Simulation summary

r2SCAN gives ErRu₂Si₂ in I4/mmm, no. 139 a plasma frequency of 4.77 eV, a root-mean-square Fermi velocity of 5.89 ×10⁵ m/s, a ρλ of 13.2 ×10⁻¹⁶ Ω m², a lowest Drude plasma frequency of 4.32 eV, a Drude plasma energy (maximum over directions) of 5.56 eV and a product of resistivity and electron mean free path along the most favourable axis of 9.84 ×10⁻¹⁶ Ω m².
r2SCAN+rVV10 gives CuIn₂Te₄ in C2/m, no. 12 a plasma frequency of 2.52 eV, a root-mean-square Fermi velocity of 6.18 ×10⁵ m/s, a ρλ of 49.4 ×10⁻¹⁶ Ω m², a lowest Drude plasma frequency of 0.95 eV, a Drude plasma energy (maximum over directions) of 3.13 eV and a product of resistivity and electron mean free path along the most favourable axis of 33.2 ×10⁻¹⁶ Ω m².
r2SCAN gives La8NiAu2 in C2/m a plasma frequency of 2.36 eV, a root-mean-square Fermi velocity of 2.74 ×10⁵ m/s, a ρλ of 25.8 ×10⁻¹⁶ Ω m², a lowest Drude plasma frequency of 2.10 eV, a Drude plasma energy (maximum over directions) of 2.51 eV and a product of resistivity and electron mean free path along the most favourable axis of 23.9 ×10⁻¹⁶ Ω m².
r2SCAN predicts that RhPt in R3̄m, no. 166 has a plasma frequency of 7.85 eV, a root-mean-square Fermi velocity of 4.73 ×10⁵ m/s, a ρλ of 4.15 ×10⁻¹⁶ Ω m², a lowest Drude plasma frequency of 6.87 eV, a Drude plasma energy (maximum over directions) of 8.30 eV and a product of resistivity and electron mean free path along the most favourable axis of 3.73 ×10⁻¹⁶ Ω m².
r2SCAN predicts that CaPtZn₂Si in Imm2, no. 44 has a plasma frequency of 5.74 eV, a root-mean-square Fermi velocity of 7.32 ×10⁵ m/s, a ρλ of 11.2 ×10⁻¹⁶ Ω m², a lowest Drude plasma frequency of 5.35 eV, a Drude plasma energy (maximum over directions) of 6.29 eV and a product of resistivity and electron mean free path along the most favourable axis of 9.26 ×10⁻¹⁶ Ω m².
r2SCAN+rVV10 gives CuGe₂Se₄ in P4̄2m, no. 111 a plasma frequency of 3.41 eV, a root-mean-square Fermi velocity of 5.59 ×10⁵ m/s, a ρλ of 24.6 ×10⁻¹⁶ Ω m², a lowest Drude plasma frequency of 2.56 eV, a Drude plasma energy (maximum over directions) of 3.76 eV and a product of resistivity and electron mean free path along the most favourable axis of 21.3 ×10⁻¹⁶ Ω m².
r2SCAN gives CaCo₄Sb₁₂ in Im3̄, no. 204 a plasma frequency of 2.19 eV, a root-mean-square Fermi velocity of 3.20 ×10⁵ m/s, a ρλ of 37.3 ×10⁻¹⁶ Ω m² and a current spin polarization of 85 %.
r2SCAN gives TaMn2 in Fd-3m a plasma frequency of 2.41 eV, a root-mean-square Fermi velocity of 1.90 ×10⁵ m/s and a ρλ of 16.7 ×10⁻¹⁶ Ω m².
r2SCAN gives Rh2ZnIn in P4/mmm a plasma frequency of 5.37 eV, a root-mean-square Fermi velocity of 7.21 ×10⁵ m/s, a ρλ of 13.4 ×10⁻¹⁶ Ω m², a lowest Drude plasma frequency of 4.89 eV, a Drude plasma energy (maximum over directions) of 5.60 eV and a product of resistivity and electron mean free path along the most favourable axis of 12.4 ×10⁻¹⁶ Ω m².
r2SCAN predicts that ScMg₂Zn₃ in P4/mmm, no. 123 has a plasma frequency of 5.46 eV, a root-mean-square Fermi velocity of 6.94 ×10⁵ m/s, a ρλ of 12.7 ×10⁻¹⁶ Ω m², a lowest Drude plasma frequency of 5.00 eV, a Drude plasma energy (maximum over directions) of 5.68 eV and a product of resistivity and electron mean free path along the most favourable axis of 12.4 ×10⁻¹⁶ Ω m².
r2SCAN gives YCoBN in P4/nmm, no. 129 a plasma frequency of 2.47 eV, a root-mean-square Fermi velocity of 3.28 ×10⁵ m/s, a ρλ of 30.7 ×10⁻¹⁶ Ω m², a lowest Drude plasma frequency of 2.41 eV, a Drude plasma energy (maximum over directions) of 2.50 eV and a product of resistivity and electron mean free path along the most favourable axis of 27.6 ×10⁻¹⁶ Ω m².
r2SCAN predicts that RhCu₆Zn in P6̄m2, no. 187 has a plasma frequency of 4.38 eV, a root-mean-square Fermi velocity of 4.67 ×10⁵ m/s, a ρλ of 12.8 ×10⁻¹⁶ Ω m², a lowest Drude plasma frequency of 3.86 eV, a Drude plasma energy (maximum over directions) of 5.28 eV and a product of resistivity and electron mean free path along the most favourable axis of 9.53 ×10⁻¹⁶ Ω m².
r2SCAN predicts that La8Ru2Rh3 in C2/m has a plasma frequency of 2.38 eV, a root-mean-square Fermi velocity of 3.34 ×10⁵ m/s, a ρλ of 31.0 ×10⁻¹⁶ Ω m², a lowest Drude plasma frequency of 2.32 eV, a Drude plasma energy (maximum over directions) of 2.44 eV and a product of resistivity and electron mean free path along the most favourable axis of 29.7 ×10⁻¹⁶ Ω m².
r2SCAN predicts that Y3Co6Al2 in Im-3m has a plasma frequency of 1.90 eV, a root-mean-square Fermi velocity of 1.63 ×10⁵ m/s, a ρλ of 29.5 ×10⁻¹⁶ Ω m² and a current spin polarization of 66 %.
r2SCAN gives LuRhAl in Pnma, no. 62 a plasma frequency of 3.81 eV, a root-mean-square Fermi velocity of 4.45 ×10⁵ m/s, a ρλ of 16.1 ×10⁻¹⁶ Ω m², a lowest Drude plasma frequency of 2.22 eV, a Drude plasma energy (maximum over directions) of 4.93 eV and a product of resistivity and electron mean free path along the most favourable axis of 9.70 ×10⁻¹⁶ Ω m².
r2SCAN gives Cu2Au3 in I4/mmm a plasma frequency of 8.30 eV, a root-mean-square Fermi velocity of 12.0 ×10⁵ m/s, a ρλ of 8.73 ×10⁻¹⁶ Ω m², a lowest Drude plasma frequency of 7.80 eV, a Drude plasma energy (maximum over directions) of 8.53 eV and a product of resistivity and electron mean free path along the most favourable axis of 8.12 ×10⁻¹⁶ Ω m².
r2SCAN gives PdPtAuB in R3m, no. 160 a plasma frequency of 4.75 eV, a root-mean-square Fermi velocity of 7.07 ×10⁵ m/s, a ρλ of 16.8 ×10⁻¹⁶ Ω m², a lowest Drude plasma frequency of 4.09 eV, a Drude plasma energy (maximum over directions) of 5.85 eV and a product of resistivity and electron mean free path along the most favourable axis of 12.7 ×10⁻¹⁶ Ω m².
r2SCAN gives Ti₂NbC in C2/m, no. 12 a plasma frequency of 4.18 eV, a root-mean-square Fermi velocity of 3.40 ×10⁵ m/s, a ρλ of 10.4 ×10⁻¹⁶ Ω m², a lowest Drude plasma frequency of 2.81 eV, a Drude plasma energy (maximum over directions) of 5.60 eV and a product of resistivity and electron mean free path along the most favourable axis of 6.23 ×10⁻¹⁶ Ω m².
r2SCAN predicts that Ta3V4Sn in P4/mmm has a plasma frequency of 2.80 eV, a root-mean-square Fermi velocity of 2.89 ×10⁵ m/s, a ρλ of 19.6 ×10⁻¹⁶ Ω m², a lowest Drude plasma frequency of 2.02 eV, a Drude plasma energy (maximum over directions) of 3.11 eV and a product of resistivity and electron mean free path along the most favourable axis of 15.9 ×10⁻¹⁶ Ω m².
r2SCAN predicts that Tb₃Ir₃Ga₈ in Immm, no. 71 has a plasma frequency of 2.88 eV, a root-mean-square Fermi velocity of 3.60 ×10⁵ m/s, a ρλ of 23.4 ×10⁻¹⁶ Ω m², a lowest Drude plasma frequency of 2.14 eV, a Drude plasma energy (maximum over directions) of 3.24 eV and a product of resistivity and electron mean free path along the most favourable axis of 19.7 ×10⁻¹⁶ Ω m².
r2SCAN predicts that GaTi₄N₂S in P6̄m2, no. 187 has a plasma frequency of 3.77 eV, a root-mean-square Fermi velocity of 3.54 ×10⁵ m/s, a ρλ of 13.5 ×10⁻¹⁶ Ω m², a lowest Drude plasma frequency of 2.48 eV, a Drude plasma energy (maximum over directions) of 4.27 eV and a product of resistivity and electron mean free path along the most favourable axis of 10.6 ×10⁻¹⁶ Ω m².
r2SCAN predicts that La2Rh4PdAs3 in P-4m2 has a plasma frequency of 2.80 eV, a root-mean-square Fermi velocity of 3.53 ×10⁵ m/s, a ρλ of 23.7 ×10⁻¹⁶ Ω m², a lowest Drude plasma frequency of 2.13 eV, a Drude plasma energy (maximum over directions) of 3.09 eV and a product of resistivity and electron mean free path along the most favourable axis of 20.1 ×10⁻¹⁶ Ω m².
r2SCAN gives La₂YZn₂Ga₂ in R3̄m, no. 166 a plasma frequency of 2.94 eV, a root-mean-square Fermi velocity of 3.20 ×10⁵ m/s, a ρλ of 20.3 ×10⁻¹⁶ Ω m², a lowest Drude plasma frequency of 2.25 eV, a Drude plasma energy (maximum over directions) of 3.98 eV and a product of resistivity and electron mean free path along the most favourable axis of 12.5 ×10⁻¹⁶ Ω m².
r2SCAN predicts that LaFe₂Al₅ in Immm, no. 71 has a plasma frequency of 2.66 eV, a root-mean-square Fermi velocity of 3.48 ×10⁵ m/s, a ρλ of 25.8 ×10⁻¹⁶ Ω m², a lowest Drude plasma frequency of 2.14 eV, a Drude plasma energy (maximum over directions) of 3.17 eV and a product of resistivity and electron mean free path along the most favourable axis of 18.4 ×10⁻¹⁶ Ω m².